Simulation summary

We ran r²SCAN on a Ga atom (bonded to 4 O at 1.82 to 1.85 Å) in low-density a-InGaZnO$_{4}$ (ρ = 5.24 g/cm³) (defect-free, quenched sample 5) (remark: such values missed their lab check; a learned potential made the glass) and found that its ⁷¹Ga quadrupole coupling constant (C_Q) is -13.5 MHz and its EFG asymmetry parameter η is 0.29.